First-principles data

With rMS-RPBEl, we obtain for a CrTi2Zr2N5(110) slab (I4/mmm) (8.7 Å slab) a total magnetic moment per atom of 0.30 μB per atom.

Calculations on NdNaO2 (I41/amd) with PBEsol+SOC yield a total magnetic moment per atom of 0.74 μB per atom.

Calculations on the (10-10) surface of KFeMo2O8 (P-3m1) (14.8 Å film) with HSE06 (remark: doubtful: two programs disagree under PBEsol) yield a total magnetic moment per atom of 0.42 μB per atom.

Calculations on an IrMnTiGe(110) slab (F-43m) (4.2 Å slab) with r2SCAN (remark: doubtful) yield a total magnetic moment per atom of 0.59 μB per atom.

With r2SCAN, we obtain for CuNi (C2/m) a total magnetic moment per atom of 0.20 μB per atom.

With PBEsol, we obtain for a (11-20) film of Au3Pt (thickness ≈ 7 Å, indexed as {110} in the underlying cubic cell, Ni substituted for the outermost Au) a total magnetic moment per atom of 0.21 μB per atom.

Calculations on the (110) surface of Fe2Pt3Ni (P4/mmm) (7.6 Å film) with HSEsol (remark: doubtful: the run may have ended in a false, metastable or unconverged electronic or spin state) yield a total magnetic moment per atom of 1.52 μB per atom.

With PBEsol, we obtain for Al3ReU2 (P63/mmc) a total magnetic moment per atom of 0.64 μB per atom.

With LDA, we obtain for Co4MnGe6 (I-42m) a total magnetic moment per atom of 0.40 μB per atom.

With MVS, we obtain for the (110) surface of B2 ZrCo (Pm-3m) (13.3 Å film) (remark: not the ground state) a total magnetic moment per atom of 0.30 μB per atom.

With PBEsol+U, we obtain for UGeO4 (I41/a) a total magnetic moment per atom of 0.33 μB per atom.

Calculations on a NiCoTa(100) slab (I4mm) (6.2 Å slab) with LDA yield a total magnetic moment per atom of 0.09 μB per atom.

Calculations on ZnCdMnNbO6 (P1) with PBEsol yield a total magnetic moment per atom of 0.40 μB per atom.

With rVV10, we obtain for a Rh4Cr(110) slab (I4/m) (12.6 Å slab) a total magnetic moment per atom of 0.23 μB per atom.

Calculations on an Al5NiCo2Ru2(010) slab (Amm2) (8.1 Å slab) with r2SCAN+rVV10 yield a total magnetic moment per atom of 0.14 μB per atom.

Calculations on PrLiGe (P-62m) with HSEsol yield a total magnetic moment per atom of 0.67 μB per atom.

With PBEsol, we obtain for Ga4IrFeY2 (Amm2) (remark: not the ground state) a total magnetic moment per atom of 0.25 μB per atom.

With vdW-DF2, we obtain for a Ni3Pd(11-20) slab (R-3m) (3.9 Å slab) a total magnetic moment per atom of 0.63 μB per atom.

With HSE06, we obtain for Cr2Zr3N5 (C2/m) a total magnetic moment per atom of 0.41 μB per atom.

Calculations on a VTiN(11-20) slab (P3m1) (8.7 Å slab) with optB86b-vdW yield a total magnetic moment per atom of 0.11 μB per atom.

Calculations on a CrLiGe2O6(010) slab (C2/c) (8.5 Å slab) with PBEsol+SOC yield a total magnetic moment per atom of 0.30 μB per atom.

With LDA, we obtain for ZrCoC (P-62m) a total magnetic moment per atom of 0.16 μB per atom.

Calculations on Cr2MnAg2S6 (C2/m) with PBEsol yield a total magnetic moment per atom of 0.82 μB per atom.

With r2SCAN+rVV10, we obtain for a Ni6Fe(10-11) slab (R-3) (12.3 Å slab) a total magnetic moment per atom of 1.06 μB per atom.

With WC, we obtain for a Ni2Fe(110) slab (I4/mmm) (7.0 Å slab) a total magnetic moment per atom of 1.36 μB per atom.

Calculations on a CoRuSi2(100) slab (P21) (9.1 Å slab) with PBEsol yield a total magnetic moment per atom of 0.00 μB per atom.

With HSEsol, we obtain for a VGeSb(100) slab (P4/nmm) (5.4 Å slab) a total magnetic moment per atom of 0.47 μB per atom.

With r2SCAN, we obtain for a Ni2Co2Fe(110) slab (I4mm) (5.2 Å slab) a total magnetic moment per atom of 1.67 μB per atom.

With WC, we obtain for PdFe2B2 (P4/mbm) a total magnetic moment per atom of 0.81 μB per atom.

With HSEsol, we obtain for PdMnSrAs2 (I-4m2) a total magnetic moment per atom of 0.85 μB per atom.

With PBEsol, we obtain for a (110) film of Cu8Sb (about 11 Å thick, with Mn for the outermost Cu) a total magnetic moment per atom of 1.21 μB per atom.

Calculations on a GaCoRhHf(110) slab (F-43m) (8.6 Å slab) with r2SCAN yield a total magnetic moment per atom of 0.25 μB per atom.